Crystal & Case & Theory & Remark & Result \\
\hline
surface step PH* -> H* + P* on MnP-type RhSi (011), Si-terminated, in the b < a < c axis setting & - & harmonic transition-state theory on rev-vdW-DF2 & this method missed its lab check on barriers & log10 of the forward rate constant in s⁻¹ (200 °C) 8.5; log10 of the forward rate constant in s⁻¹ (300 °C) 9.3; log10 of the forward rate constant in s⁻¹ (400 °C) 9.9; log10 of the backward rate constant in s⁻¹ (300 °C, per site at unit coverages) 7.9 \\
breakdown of CF$_{3}$CO* into CF$_{3}$* and CO* on an Rh(111) surface carrying a preadsorbed I layer of 4.0 atoms per nm² & A = 1.01 nm² & harmonic transition-state theory on rev-vdW-DF2 & this method missed its lab check on clean surfaces' barriers & log10 of the forward rate constant in s⁻¹ (200 °C) -1.3; log10 of the forward rate constant in s⁻¹ (300 °C) 1.3; log10 of the forward rate constant in s⁻¹ (400 °C) 3.1; log10 of the backward rate constant in s⁻¹ (300 °C, per site at unit coverages) -7.9 \\
surface reaction SiH$_{2}$I$_{2}$* → SiH$_{2}$I* + I* on the Si-terminated PtSi(011) surface (axes b < a < c) & - & harmonic transition-state theory on r2SCAN+rVV10//rev-vdW-DF2 & the same calculation in rev-vdW-DF2 missed its lab check on barriers & log10 of the forward rate constant in s⁻¹ (200 °C) 12.0; log10 of the forward rate constant in s⁻¹ (300 °C) 12.1; log10 of the forward rate constant in s⁻¹ (400 °C) 12.2; log10 of the backward rate constant in s⁻¹ (300 °C, per site at unit coverages) -3.0; log10 of the reaction probability per collision from the gas (300 °C) -0.1 \\
the reaction CH3CNCH3* → CH3CNCH2* + H* on Ni/Si-terminated NiSi(111) & - & harmonic transition-state theory on optB88-vdW//rev-vdW-DF2 & the same calculation in rev-vdW-DF2 missed its lab check on barriers; the surface itself rearranges & log10 of the forward rate constant in s⁻¹ (200 °C) -1.5; log10 of the forward rate constant in s⁻¹ (300 °C) 0.8; log10 of the forward rate constant in s⁻¹ (400 °C) 2.5; log10 of the backward rate constant in s⁻¹ (300 °C, per site at unit coverages) 2.1 \\
the reaction SiF2CH3* → SiFCH3* + F* on Si-terminated tetragonal MoSi2(112) & - & harmonic transition-state theory on r2SCAN+rVV10//rev-vdW-DF2 & the same calculation in rev-vdW-DF2 missed its lab check on barriers; no saddle was found on the path & log10 of the forward rate constant in s⁻¹ (200 °C) 9.0; log10 of the forward rate constant in s⁻¹ (300 °C) 9.7; log10 of the forward rate constant in s⁻¹ (400 °C) 10.2; log10 of the backward rate constant in s⁻¹ (300 °C, per site at unit coverages) 8.6 \\
the reaction CHCHCCCHO* → CCCHO* + C2H2* on Mo(321) & - & harmonic transition-state theory on r2SCAN+rVV10//rev-vdW-DF2 & the same calculation in rev-vdW-DF2 missed its lab check on barriers & log10 of the forward rate constant in s⁻¹ (200 °C) 7.8; log10 of the forward rate constant in s⁻¹ (300 °C) 8.7; log10 of the forward rate constant in s⁻¹ (400 °C) 9.4; log10 of the backward rate constant in s⁻¹ (300 °C, per site at unit coverages) 1.0 \\
the reaction cyclo[C(C(CH)(CH2))CCHC(CH2)CHCH]* → cyclo[C(C(C)(CH2))CCHC(CH2)CHCH]* + H* on Ru(10-15) & - & harmonic transition-state theory on r2SCAN+rVV10//rev-vdW-DF2 & the same calculation in rev-vdW-DF2 missed its lab check on barriers & log10 of the forward rate constant in s⁻¹ (200 °C) 4.9; log10 of the forward rate constant in s⁻¹ (300 °C) 6.4; log10 of the forward rate constant in s⁻¹ (400 °C) 7.5; log10 of the backward rate constant in s⁻¹ (300 °C, per site at unit coverages) 3.4 \\
AlH$_{2}$(CH$_{3}$)* → AlH$_{2}$* + CH$_{3}$* on Al/Co-terminated CoAl(110) & - & harmonic transition-state theory on optB88-vdW//rev-vdW-DF2 & the same calculation in rev-vdW-DF2 missed its lab check on barriers; no saddle, as the path falls straight to the products & log10 of the forward rate constant in s⁻¹ (200 °C) -0.1; log10 of the forward rate constant in s⁻¹ (300 °C) 1.9; log10 of the forward rate constant in s⁻¹ (400 °C) 3.3; log10 of the backward rate constant in s⁻¹ (300 °C, per site at unit coverages) 8.7; log10 of the reaction probability per collision from the gas (300 °C) 0.0 \\
surface reaction CH$_{3}$OH_ads → CH$_{3}$O_ads + H_ads on single-crystal Pt(111) & - & harmonic transition-state theory on optB88-vdW//rev-vdW-DF2 & the same calculation in rev-vdW-DF2 missed its lab check on barriers & log10 of the forward rate constant in s⁻¹ (200 °C) 4.9; log10 of the forward rate constant in s⁻¹ (300 °C) 6.2; log10 of the forward rate constant in s⁻¹ (400 °C) 7.0; log10 of the backward rate constant in s⁻¹ (300 °C, per site at unit coverages) 10.9; log10 of the reaction probability per collision from the gas (300 °C) -4.9 \\
cyclo[C(CH$_{2}$CH$_{3}$)(SiCl)CHCHCHCH]* dissociation to (EtCp)* and SiCl* over Ru/Si-terminated RuSi(110) in the CsCl structure & - & harmonic transition-state theory on optB88-vdW//rev-vdW-DF2 & the same calculation in rev-vdW-DF2 missed its lab check on barriers & log10 of the forward rate constant in s⁻¹ (200 °C) 7.3; log10 of the forward rate constant in s⁻¹ (300 °C) 8.5; log10 of the forward rate constant in s⁻¹ (400 °C) 9.3; log10 of the backward rate constant in s⁻¹ (300 °C, per site at unit coverages) 8.7 \\
elementary step Al(N(CH$_{3}$)$_{2}$)(CH$_{3}$)$_{2}$* ⟶ Al(CH$_{3}$)$_{2}$* + N(CH$_{3}$)$_{2}$* on Al/Sc-terminated Al$_{3}$Sc(111) & - & harmonic transition-state theory on RPBE//rev-vdW-DF2 & - & log10 of the forward rate constant in s⁻¹ (200 °C) 6.1; log10 of the forward rate constant in s⁻¹ (300 °C) 7.3; log10 of the forward rate constant in s⁻¹ (400 °C) 8.2; log10 of the backward rate constant in s⁻¹ (300 °C, per site at unit coverages) 6.9; log10 of the reaction probability per collision from the gas (300 °C) -9.0 \\
elementary step Mo(NH$_{3}$)Cl$_{4}$* → Mo(HCl)(NH$_{2}$)Cl$_{3}$* on β-Mo$_{2}$N(001) with Mo/N termination & - & harmonic transition-state theory on r2SCAN+rVV10//rev-vdW-DF2 & the same calculation in rev-vdW-DF2 missed its lab check on barriers; may include the slab's own magnetism & log10 of the forward rate constant in s⁻¹ (200 °C) -2.1; log10 of the forward rate constant in s⁻¹ (300 °C) 0.4; log10 of the forward rate constant in s⁻¹ (400 °C) 2.1; log10 of the backward rate constant in s⁻¹ (300 °C) 10.4 \\
the reaction Ti(CH3CH(CH3)OH)(CH3CH(CH3)O)3(NH)* → Ti(CH3CH(CH3)O)3(NH)* + CH3CH(CH3)OH* on N/Ti-terminated TiN(100) & - & harmonic transition-state theory on optB88-vdW//rev-vdW-DF2 & the same calculation in rev-vdW-DF2 missed its lab check on barriers & log10 of the forward rate constant in s⁻¹ (200 °C) 8.7; log10 of the forward rate constant in s⁻¹ (300 °C) 9.4; log10 of the forward rate constant in s⁻¹ (400 °C) 10.0; log10 of the backward rate constant in s⁻¹ (300 °C, per site at unit coverages) 7.9 \\
Al–CH$_{3}$CH(CH$_{2}$)CH$_{3}$ bond cleavage in Al(CH$_{3}$CH(CH$_{2}$)CH$_{3}$)(Cp)* to give Al(Cp)* and CH$_{3}$CH(CH$_{2}$)CH$_{3}$* on the Al/Ni-terminated (110) surface of NiAl & - & harmonic transition-state theory on optB88-vdW//rev-vdW-DF2 & the same calculation in rev-vdW-DF2 missed its lab check on barriers & log10 of the forward rate constant in s⁻¹ (200 °C) 8.0; log10 of the forward rate constant in s⁻¹ (300 °C) 8.7; log10 of the forward rate constant in s⁻¹ (400 °C) 9.3; log10 of the backward rate constant in s⁻¹ (300 °C, per site at unit coverages) 9.1 \\
surface decomposition of PF$_{2}$* to PF* + F* on the Al termination of RuAl(100) & - & harmonic transition-state theory on optB88-vdW//rev-vdW-DF2 & the same calculation in rev-vdW-DF2 missed its lab check on barriers; further bonds break past the saddle & log10 of the forward rate constant in s⁻¹ (200 °C) 10.8; log10 of the forward rate constant in s⁻¹ (300 °C) 11.1; log10 of the forward rate constant in s⁻¹ (400 °C) 11.3; log10 of the backward rate constant in s⁻¹ (300 °C, per site at unit coverages) -3.8 \\
surface decomposition of SiHF$_{3}$* to SiF$_{3}$* + H* on the Si termination of Mo$_{5}$Si$_{3}$(110) & - & harmonic transition-state theory on RPBE//rev-vdW-DF2 & the saddle is mainly another motion than the bond's breaking; the reactant is unbound in this method, so this means little & log10 of the forward rate constant in s⁻¹ (200 °C) 8.7; log10 of the forward rate constant in s⁻¹ (300 °C) 9.2; log10 of the forward rate constant in s⁻¹ (400 °C) 9.6 \\
CNH(a) → NH(a) + C(a), NbSi$_{2}$(10$\bar{1}$2), Si termination & - & harmonic transition-state theory on optB88-vdW//rev-vdW-DF2 & the same calculation in rev-vdW-DF2 missed its lab check on barriers & log10 of the forward rate constant in s⁻¹ (200 °C) 0.7; log10 of the forward rate constant in s⁻¹ (300 °C) 2.9; log10 of the forward rate constant in s⁻¹ (400 °C) 4.5 \\
surface reaction AlHCl_ads → AlH_ads + Cl_ads on single-crystal Cu(111) & - & harmonic transition-state theory on r2SCAN+rVV10//rev-vdW-DF2 & the same calculation in rev-vdW-DF2 missed its lab check on barriers & log10 of the forward rate constant in s⁻¹ (200 °C) 7.5; log10 of the forward rate constant in s⁻¹ (300 °C) 8.4; log10 of the forward rate constant in s⁻¹ (400 °C) 9.1; log10 of the backward rate constant in s⁻¹ (300 °C, per site at unit coverages) 11.5 \\
dissociation of adsorbed CH$_{3}$CHCH$_{2}$ into CH$_{2}$CHCH$_{2}$* and H* on Al-terminated θ-CuAl$_{2}$(001) & - & harmonic transition-state theory on RPBE//rev-vdW-DF2 & - & log10 of the forward rate constant in s⁻¹ (200 °C) 0.4; log10 of the forward rate constant in s⁻¹ (300 °C) 2.6; log10 of the forward rate constant in s⁻¹ (400 °C) 4.2; log10 of the backward rate constant in s⁻¹ (300 °C, per site at unit coverages) 5.1; log10 of the reaction probability per collision from the gas (300 °C) -11.3 \\
SiF$_{2}$* dissociation to SiF* + F* on the Ti$_{5}$Si$_{3}$(0001) surface exposing both Si and Ti & - & harmonic transition-state theory on optB88-vdW//rev-vdW-DF2 & the same calculation in rev-vdW-DF2 missed its lab check on barriers; the program warned about an electronic state; the barrier may be too low, as DFT didn't follow the whole path & log10 of the forward rate constant in s⁻¹ (200 °C) 7.9; log10 of the forward rate constant in s⁻¹ (300 °C) 8.9; log10 of the forward rate constant in s⁻¹ (400 °C) 9.7; log10 of the backward rate constant in s⁻¹ (300 °C, per site at unit coverages) 3.2; log10 of the reaction probability per collision from the gas (300 °C) 0.0 \\
CH$_{3}$CH(CH$_{3}$)OH(a) → CH$_{3}$CH(CH$_{2}$)OH(a) + H(a) on the Ir(111) surface with a preadsorbed fluorine density of 11.6 atoms/nm² & A = 1.03 nm² & harmonic transition-state theory on optB88-vdW//rev-vdW-DF2 & the same calculation in rev-vdW-DF2 missed its lab check on clean surfaces' barriers; may be too fast, as any rise to the separated fragments isn't counted & log10 of the forward rate constant in s⁻¹ (200 °C) 7.3; log10 of the forward rate constant in s⁻¹ (300 °C) 8.2; log10 of the forward rate constant in s⁻¹ (400 °C) 8.9 \\
surface reaction CH$_{2}$C_ads → CHC_ads + H_ads on single-crystal W(110) & - & harmonic transition-state theory on r2SCAN+rVV10//rev-vdW-DF2 & the same calculation in rev-vdW-DF2 missed its lab check on barriers & log10 of the forward rate constant in s⁻¹ (200 °C) 12.0; log10 of the forward rate constant in s⁻¹ (300 °C) 12.1; log10 of the forward rate constant in s⁻¹ (400 °C) 12.2; log10 of the backward rate constant in s⁻¹ (300 °C, per site at unit coverages) 0.1 \\
the reaction Ta(cyclo[CCHCHCHCH])(CO)4* → Ta(CO)4* + cyclo[CCHCHCHCH]* on Al-terminated Al3Ta(110) & - & harmonic transition-state theory on optB88-vdW//rev-vdW-DF2 & the same calculation in rev-vdW-DF2 missed its lab check on barriers & log10 of the forward rate constant in s⁻¹ (200 °C) 10.0; log10 of the forward rate constant in s⁻¹ (300 °C) 10.6; log10 of the forward rate constant in s⁻¹ (400 °C) 11.0; log10 of the backward rate constant in s⁻¹ (300 °C, per site at unit coverages) 10.0 \\
elementary step C2* → 2C* on the (0001) facet of Co & - & harmonic transition-state theory on RPBE//rev-vdW-DF2 & - & log10 of the forward rate constant in s⁻¹ (200 °C) -4.0; log10 of the forward rate constant in s⁻¹ (300 °C) -1.0; log10 of the forward rate constant in s⁻¹ (400 °C) 1.1; log10 of the backward rate constant in s⁻¹ (300 °C, per site at unit coverages) 4.2 \\